Simulation summary

[HSE06 on r2SCAN geometries] a-InGaZnO₄, O atom (bonded to 1 Ga and 2 Zn; 3.96 Å from the defect) at an O vacancy holding one H (charge +1; as H on metal; the missing O was bonded to 2 In and 2 Zn; nearest metals In at 2.0 Å, Zn at 2.2 Å, Zn at 2.2 Å, In at 2.6 Å and Zn at 3.2 Å) (remark: such values missed their lab check; a learned potential made the glass): NQCC C_Q for ¹⁷O = 3.26 MHz
[ωB97M-V//r2SCAN+rVV10] α-cristobalite SiO2(101) with 2.4 OSiMe3 and 2.4 OH per nm², etch step (*O)Si(CH3)3 + H2O(g) → *OH + Si(CH3)3(OH)(g) (H2O breaking the last Si-O back bond), 1.63 nm² cell (remark: not checked against measurements): energy of adsorption before the reaction step (negative if bound) = -0.74 eV, overall reaction energy, separated reactants to separated products = 0.23 eV, energy of the adsorbed products relative to the separated reactants, before desorption = -0.62 eV, desorption energy (E_des) of the gas-phase product = 0.85 eV